First-principles data

bare Rh(111), ordered monolayer of the carboxylic acid C13H23F3O2 (R-COOH → RCOO* + ½ H2, R = 12,12,12-trifluorododecyl), 3.22 molecules per nm², 1 per cell
functional: rev-vdW-DF2
remark: this kind of calculation missed its lab check; such tilts were far too large
tail-group tilt (from surface normal): 54 deg

clean Ni(111) single-crystal surface, ordered monolayer of the thiol C6HF5S (R-SH → RS* + ½ H2, R = pentafluorophenyl), surface density 2.75 molecules per nm², 1 in each cell
functional: rev-vdW-DF2
remark: this kind of calculation missed its lab check; such tilts were far too large; a lower structure may have been missed
tail-group tilt (from surface normal): 42 deg

clean β-Mo2N (001) surface, ordered monolayer of the amine C18H39N (R-NH2 → RNH2*, R = octadecyl), surface density 5.54 molecules per nm², 1 in each cell
functional: rev-vdW-DF2
remark: this kind of calculation missed its lab check; r2SCAN+rVV10's magnetism here may be an artefact; such tilts were far too large
tail-group tilt (from surface normal): 22 deg

clean Co(0001) single-crystal surface, ordered monolayer of the thiol C12H26S (R-SH → RS* + ½ H2, R = dodecyl), surface density 4.76 molecules per nm², 1 in each cell
functional: rev-vdW-DF2
remark: this kind of calculation missed its lab check; such tilts were far too large
tail-group tilt (from surface normal): 37 deg

bare MgO(100), ordered monolayer of the carboxylic acid C5H10O2 (R-COOH → RCOO* + H*, R = butyl, H* on a surface anion), 3.79 molecules per nm², 1 per cell
functional: rev-vdW-DF2
remark: this kind of calculation missed its lab check; such tilts were far too large
tail-group tilt (from surface normal): 62 deg

uncoated GaN(10-10) substrate, ordered monolayer of the phosphonic acid C7H9O3P (R-PO(OH)2 → RPO3H* + H*, R = benzyl, H* on a surface anion), surface density 3.04 molecules per nm², 1 in each cell
functional: rev-vdW-DF2
remark: this kind of calculation missed its lab check; such tilts were far too large; protons moved, so the layer isn't quite the equation's product
tail-group tilt (from surface normal): 65 deg

clean Ir(111) single-crystal surface, ordered monolayer of the alcohol C4H10O (R-OH → RO* + ½ H2, R = butyl), surface density 5.24 molecules per nm², 1 in each cell
functional: rev-vdW-DF2
remark: this kind of calculation missed its lab check; such tilts were far too large
tail-group tilt (from surface normal): 30 deg

clean Pt(111) single-crystal surface, ordered monolayer of the thiol C12H23F3S (R-SH → RS* + ½ H2, R = 12,12,12-trifluorododecyl), surface density 5 molecules per nm², 1 in each cell
functional: rev-vdW-DF2
remark: this kind of calculation missed its lab check; such tilts were far too large
tail-group tilt (from surface normal): 30 deg